DFT results

compound	system	theory	remark	result
oxygen solute at the Σ11[1-10](113) symmetrical tilt grain boundary in face-centered cubic copper	one segregated atom for every 0.85 nm² of boundary	PBEsol	only its sign in r2SCAN was checked against measurements	change in Griffith work of interfacial separation per solute atom (Rice-Wang, negative if embrittling), solute at the energetically preferred site on either fracture surface -1.33 eV
Ru at the Σ5 (310)[001] symmetric tilt grain boundary in bcc Mo	one solute atom per 0.78 nm²	RPBE	only its sign in r2SCAN was checked against measurements	Rice-Wang change in cleavage work per impurity atom (negative when embrittling), impurity left in place on cleavage -0.22 eV